Computed values

HISS run on monoclinic ZrO2 (P21/c), Re on Zr's site, net spin 1 μB at charge -4 and 0 μB at charge -5 (remark: one charge is never the lowest (negative U); an unsure charge correction; such values missed their lab check) finished: vertical excitation energy from the defect level to the CBM, initial charge state -5 = 1.32 eV
HISS run on m-hafnium oxide, point defect Li_i, net spin 1 μB at charge 0 and 0 μB at charge -1 (remark: one charge is never the lowest (negative U); such values missed their lab check) finished: vertical excitation energy from the defect level to the CBM, initial charge state -1 = 1.35 eV
r²SCAN run on β-silicon nitride (No. 176), point defect Rh_i, net spin 1 μB at charge -2 and 0 μB at charge -3 (remark: one charge is never the lowest (negative U); the same atoms are lower as another defect; such energies were too low in their lab check) finished: vertical excitation energy from the defect level to the CBM, initial charge state -3 = 2.10 eV, vertical luminescence energy for valence-band hole capture, initial defect charge -3 = 2.89 eV
HISS run on α-alumina, point defect Ru_Al, net spin 1 μB at charge -4 and 0 μB at charge -5 (remark: one charge is never the lowest (negative U); an unsure charge correction; such values missed their lab check) finished: vertical excitation energy from the defect level to the CBM, initial charge state -5 = 2.45 eV, vertical luminescence energy for valence-band hole capture, initial defect charge -5 = 7.00 eV
r²SCAN run on Si (silicon), point defect Pd_Si, net spin 0 μB at charge 0 and 1 μB at charge -1 (remark: the spin is unsure; such energies were too low in their lab check) finished: vertical excitation energy from the defect level to the CBM, initial charge state -1 = 0.22 eV, vertical luminescence energy for valence-band hole capture, initial defect charge -1 = 0.55 eV
r²SCAN run on InGaZnO4 (IGZO) (No. 10), Si_Ga-V_O associate, with its cations ordered, on the O site with 1 Ga + 3 In neighbours at a mean 2.15 Å, net spin 1 μB at charge +2 and 0 μB at charge +1, in a metastable form at charge +1 (remark: one charge is never the lowest (negative U); the pair isn't bound at some charges; such energies were too low in their lab check) finished: vertical excitation energy from the defect level to the CBM, initial charge state +1 = 0.87 eV, vertical luminescence energy for valence-band hole capture, initial defect charge +1 = 0.92 eV